First-principles data

formula & space group & system & theory & remark & result \\
\hline
aqueous reaction H2O2 + Si(OH)3(OSi(OH)2(NHSiH3)) → SiH3(NH2) + Si(OH)2(OOH)(OSi(OH)3) & - & non-ionized species at 1 mol·L⁻¹ in pure water, solvent not modeled explicitly & r2SCAN-D4/SMD//B3LYP-D4 & checked against only a few measurements & Gibbs energy of reaction at 25 °C -18.4 kJ/mol \\
Cu(acac)2 adsorbed on Al/Cu-terminated θ-CuAl2(101) & - & acac: acetylacetonate & optB88-vdW//rev-vdW-DF2 & the same calculation in rev-vdW-DF2 missed its lab check; some starts fell apart, so it may be short-lived & adsorption energy (negative if bound) -4.74 eV; formation energy (against Cu(s), CH4(g), H2O(g) and H2(g)) 6.78 eV \\
perovskite BaTiO$_{3}$ with 1 K for Ba and 1 Nb for Ti per 8 formula units & - & single SQS, zero stress, space group Cm & HSE06 on r2SCAN+rVV10 geometries & not checked against measurements & calculated band gap 3.59 eV \\
ZrN & Fm$\bar{3}$m & cadmium at the nitrogen position, chemical potentials bounded by the elemental phases or spontaneous vacancy formation, competing compounds not considered & optB86b-vdW on r2SCAN geometries & not checked against measurements & solution energy (Zr-rich, Cd from bulk Cd) 6.04 eV; solution energy (N-rich, Cd from bulk Cd) 8.86 eV \\
CaF2 & Fm-3m & interstitial Be, in the lowest form on its migration path & DFT (PBEsol) & a rival form or path lies close; not checked against measurements & relaxation volume (charge +2, Fermi level at the valence band top) 22.9 Å³; relaxation volume (charge +2, Fermi level at the conduction band bottom) 44.6 Å³ \\
amorphous In-Zn-O with In:Zn = 1:3 & - & O atom (of a hydroxyl; neighbours Zn at 2.07 Å (which has 4 O), In at 2.22 Å (6 O), In at 2.35 Å (6 O); H at 0.974 Å; 0.97 Å from the defect) at interstitial H (charge +1; as a hydroxyl; nearest metals Zn at 2.4 Å, In at 2.5 Å, Zn at 2.5 Å, In at 2.6 Å and Zn at 3.0 Å) & HSE06 ΔSCF on r2SCAN geometries & a learned potential made the glass; without the cell's charged background, about 0.2 eV higher per unit of positive charge & core-level O 1s binding-energy shift (relative to its element's mean in the defect-free film) 2.10 eV \\
gaseous SiEt(OMe) & - & name: ethyl(methoxo)silicon & binary-encounter-Bethe (BEB) theory on G0W0 levels//ωB97X-D3(BJ) & not checked against measurements & total electron-impact ionization cross section at 70 eV 14.6 Å²; total electron-impact ionization cross section at 100 eV 14.1 Å²; total electron-impact ionization cross section at 200 eV 11.0 Å²; total electron-impact ionization cross section at 500 eV 6.39 Å²; total electron-impact ionization cross section at 1000 eV 3.86 Å² \\
H-saturated Si(100)-2×1 (two H per dimer, one on each Si) & - & those unreacted Si-H bonds that were held in place (7 per cell) around the step Si-H* + HfCl4 → Si-Cl* + HfHCl3, in-plane cell area of 1.2 nm² & finite-field PBEsol & not checked against measurements; the product may have lower forms; each bond is taken as a local mode & summed infrared intensity of their stretches (after the step, field normal to the surface) 73 km/mol \\
baddeleyite-type HfO$_{2}$ & - & zirconium at the hafnium position next to nitrogen at the oxygen position, charge +2, spin 1/2, on the O site with 3 Hf at a mean 2.08 Å, about C1 symmetry, nucleus: Hf with 7 O at 2.03 to 2.26 Å, 3.1 Å from the atom with the most spin & PBEsol on HSE06 geometries & the isotropic part lacks core polarization & isotropic ¹⁷⁷Hf hyperfine coupling a 27.6 MHz; axial ¹⁷⁷Hf hyperfine coupling b (A∥ = a + 2b) 3.11 MHz \\
2H-WS2 (P63/mmc) with Sb on 1% of the S sites (3.7×10²⁰ cm⁻³) & - & bulk layered crystal, periodic array of neutral dopants, at the undoped r2SCAN+rVV10 lattice, no spin-orbit coupling & TASK on r2SCAN+rVV10 geometries & not checked against measurements & band velocity relative to the undoped band's (corrected for the array's band folding, at the Fermi surface) 0.94; spectral weight kept by the unfolded band (at the Fermi surface) 89 %; share of the band on Sb (at the Fermi surface) 2.9 %; share of the band on the replaced atom before doping (at the Fermi surface) 0.3 % \\
ordered In$_{0.125}$Al$_{0.875}$N & Cm & gold in an interstitial position, alloy with ordered site occupancies & HSE06 hybrid DFT & a lower state may be missing; a further charge may be stable; this method missed its lab check & highest stable charge 1 e; lowest stable charge -1 e \\
elementary reaction AlCpCl2* → AlCpCl* + Cl* at the Al/Rh-terminated (110) face of RhAl & - & - & optB88-vdW//rev-vdW-DF2 & the same calculation in rev-vdW-DF2 missed its lab check; an adsorbate's ring lies on the surface, and has nearly left its metal & activation barrier from the adsorbed reactant 0.26 eV \\
GaN & - & fluorine in an interstitial position next to manganese at the gallium position, most stable geometry for each charge state & HSE06 hybrid DFT & not checked against measurements & lowest principal value of the elastic dipole (positive if it expands the crystal) (charge -1, Fermi level at the valence band top) 8.2 eV; middle principal value of the elastic dipole (positive if it expands the crystal) (charge -1, Fermi level at the valence band top) 11.2 eV; highest principal value of the elastic dipole (positive if it expands the crystal) (charge -1, Fermi level at the valence band top) 14.1 eV \\
reaction Mo(N(CH3)2)4* → Mo(CH3NCH2)(N(CH3)2)3* + H* on Mo(321) precovered with 10.8 H per nm² & - & in-plane cell area 1.67 nm² & RPBE//rev-vdW-DF2 & the barrier may be too low, as DFT didn't follow the whole path; the reactant is unbound in this method, so this means little & activation barrier from the adsorbed reactant 0.73 eV \\
aqueous [ReO3(C6H5O2)(H2O)] & - & distorted octahedral, singlet, ligand bound by 1 phenolic O and 1 phenolic OH, protonated at coordinated phenolic O; ligand, in any protonation state: catecholate & B3LYP-D4/C-PCM with no outer waters & - & bond length from Re to the ligand's phenolic O 1.973 Å; bond length from Re to the ligand's phenolic OH 2.343 Å; shortest bond length from Re to oxo 1.713 Å; longest bond length from Re to oxo 1.726 Å; bond length from Re to water 2.352 Å \\
vapor-phase ligand metathesis of PtH$_{2}$F$_{4}$ with BH$_{3}$ giving PtH$_{3}$F$_{3}$ and BH$_{2}$F & - & - & ωB97X-D3(BJ) & a species has a lower, rearranged form & reaction entropy at 298 K and 1 bar 26.7 J/(mol K); zero-point contribution to the reaction enthalpy 0.5 kJ/mol \\
Si–Ge oxidation by H$_{2}$O$_{2}$(aq) in SiGe modeled as the Si(OH)$_{2}$F-GeH$_{3}$ cluster & - & stepwise oxidative pathway, 1 M etchant, 3 added explicit waters & ωB97M-V/C-PCM//B3LYP-D4 & this method missed its lab check & Gibbs energy of the reactant complex relative to the separated reactants (25 °C) 22.5 kJ/mol; Gibbs energy of the intermediate relative to the separated reactants (adduct, 25 °C) 58.2 kJ/mol; Gibbs energy of the second transition state relative to the separated reactants (Ge-O forms, Si-Ge breaks, O-O breaks and H transfer, 25 °C) 88.6 kJ/mol; Gibbs energy of the product complex relative to the separated reactants (25 °C) -458.1 kJ/mol \\
gaseous RuFCl2 & - & name: dichlorofluororuthenium & binary-encounter-Bethe (BEB) theory on G0W0 levels//ωB97X-D3(BJ) & not checked against measurements & electron-impact ionization rate coefficient (Maxwellian electrons, kT = 2 eV) 2.3e-16 m³/s; electron-impact ionization rate coefficient (Maxwellian electrons, kT = 3 eV) 2.2e-15 m³/s; electron-impact ionization rate coefficient (Maxwellian electrons, kT = 5 eV) 1.6e-14 m³/s; electron-impact ionization rate coefficient (Maxwellian electrons, kT = 10 eV) 8.5e-14 m³/s \\
amorphous-phase La$_{2}$Si$_{2}$O$_{7}$ & - & reaction La-O + NH3 → La-NH2 + H-O of one molecule with one La-O bond, typical La–O bond of 2.64 Å, with 8 O around the attacked La and 1 Si plus 3 La on the leaving O, at angles of 94°, 98° and 113° to the bond, reactant complex & r2SCAN+rVV10 & a learned potential made the glass & distance from the attacked La to the leaving O 2.59 Å; distance from the attacked La to the molecule's N 2.53 Å; distance from the molecule's N to the transferred H 1.02 Å; distance from the leaving O to the transferred H 3.86 Å \\
pristine rutile SnO$_{2}$(110) after adsorption of 3.1 HF/nm² & - & surface area of 1.29 nm² per cell & r2SCAN+rVV10 & sensitive to the slab's thickness & mean Bader charge before the modification (surface Sn bonded to 1 F of the added atoms) 2.53 e; mean Bader charge after the modification (surface Sn bonded to 1 F of the added atoms) 2.64 e; mean length of the intact back bonds to O before the modification (surface Sn bonded to 1 F of the added atoms) 2.035 Å; mean length of the intact back bonds to O after the modification (surface Sn bonded to 1 F of the added atoms) 2.078 Å \\
clean Re(0001) & - & ordered monolayer of the thiol C4H10S (R-SH → RS* + ½ H2, R = butyl), 3.81 molecules/nm², 1 per cell & rev-vdW-DF2 & this kind of calculation missed its lab check & monolayer thickness (from the uncoated surface's top atom to the molecules', not counting H) 5.6 Å \\
4H-SiC & P63mc & S on C's site next to vanadium (V, which isn't a vacancy) on Si's site, 4H polytype, charge 0, spin 3/2, on the quasi-cubic site of C and the quasi-cubic site of Si, about Cs symmetry, nucleus: S with 3 Si at 2.17 Å and 1 V at 2.30 Å, part of the defect, 2.3 Å from the atom with the most spin & r2SCAN on HSE06 geometries & - & quadrupole coupling eQVzz/h of ³³S 7.86 MHz; net spin on the atom (in its Voronoi cell) 0.076 electrons \\
amorphous In-Zn-O with In:Zn = 5:1 & - & O atom (bonded to 3 In and 1 Zn; 3.84 Å from the defect) at interstitial H (charge -1; as H on metal; nearest metals In at 1.8 Å, In at 1.9 Å, In at 2.1 Å, Zn at 3.1 Å and In at 3.4 Å) & r2SCAN meta-GGA & not checked against measurements; a learned potential made the glass; the structure isn't a minimum in HSE06; usually not the lowest form at this charge; without the cell's charged background, about 0.2 eV higher per unit of positive charge; with the core hole its sign may differ & initial-state O 1s binding-energy shift (relative to its element's mean in the defect-free film) 0.98 eV; initial-state O 1s binding-energy shift (relative to the same atom without the defect) 0.11 eV \\
clean W(110) & - & ordered monolayer of the phosphonic acid C11H26NO3P (R-PO(OH)2 → RPO3H* + ½ H2, R = 11-aminoundecyl) & BEEF-vdW on rev-vdW-DF2 geometries & not checked against measurements; a small difference, which magnifies errors & reaction energy per added molecule (on going from 3.54 to 4.04 per nm², negative if favourable) -3.2 eV; reaction energy per added molecule (on going from 4.04 to 4.72 per nm², negative if favourable) -3.8 eV \\
fragmentation of gas-phase Cr(C$_{6}$H$_{6}$)(CO)$_{2}$⁺ to CO⁺ and neutral Cr(C$_{6}$H$_{6}$)(CO) & - & - & ωB97M-V//ωB97X-D3(BJ) & not checked against measurements & dissociation energy at 0 K 9.58 eV \\
Co segregant at the N-terminated Ir(111)/WC-type TaN(0001) coincidence interface & - & one impurity atom per 1.02 nm², near-coincidence match of 16:13 surface cells, in-plane rotation 13.9°, misfit accommodated by straining TaN 2.7% and 2.7% & r2SCAN meta-GGA & not checked against measurements; an idealized interface, with no sites tried inside the TaN; the fracture surfaces are metastable & free-surface segregation energy from a substitutional site in bulk Ir (negative if bound) (solute on the Ir fracture surface) -1.56 eV \\
O2 adsorbed on fluorinated hexagonal La2O3(0001), with 15.0 F per nm² & - & coverage 0.83 per nm², intact & ωB97M-V//r2SCAN+rVV10 & not checked against measurements; one of several forms of this termination; the surface is metastable, as it has a lower form & adsorption energy (negative if bound) -0.17 eV \\
vapor-phase ligand metathesis of RuH(O)F$_{3}$ with SiH$_{4}$ giving RuH$_{2}$(O)F$_{2}$ and SiH$_{3}$F & - & - & PW6B95-D3(BJ)//ωB97X-D3(BJ) & not checked against measurements; a species has a lower, rearranged form & activation enthalpy at 298 K (from separated reactants, singlet path) 44.9 kJ/mol \\
B/Lu co-substituted wurtzite AlN with cation-site fractions of 4.17% B and 4.17% Lu & - & fully relaxed, one Al$_{44}$B$_{2}$Lu$_{2}$N$_{48}$ SQS, uniform switching through the layered hexagonal (P6_3/mmc) structure & DFT (PBEsol) & not checked against measurements & switching barrier 218.7 meV per formula unit; energy of the reversed state relative to the start, with the dopants left in place -1.6 meV per formula unit; spontaneous polarization (half the charge switched along c) 133.5 μC/cm² \\
c-BN & - & silicon at the boron position next to magnesium at the boron position, charge 0, atom: Si with 4 N at 1.64 to 1.69 Å, part of the defect & PBEsol ΔSCF on r2SCAN geometries & such values missed their lab check; the frozen core may make Si's shifts 10 to 20% too large & core-level Si 2p binding-energy shift (relative to Si on B's site at charge +1) -0.82 eV \\
bare anatase-phase TiO$_{2}$ (101) substrate & - & Si atom (bonded to 4 F, and to O of the surface) of intact adsorbed SiF4, surface concentration Γ = 0.86 nm⁻² & PBEsol ΔSCF on r2SCAN+rVV10 geometries & not checked against measurements; at best metastable, as a reacted form is lower & core-level Si 2p3/2 binding-energy shift (relative to Si bonded to 4 F in gaseous SiF4) -2.74 eV \\
gas-phase insertion MoHCp(CO)3 + SiF2 → Mo(SiHF2)Cp(CO)3 & - & - & PW6B95-D3(BJ)//ωB97X-D3(BJ) & the same calculation in ωB97M-V missed its lab check on activation energies; part of the path wasn't followed, so the barrier may be higher & transition-state enthalpy at 298 K (relative to the separated reactants, singlet path) 78.1 kJ/mol \\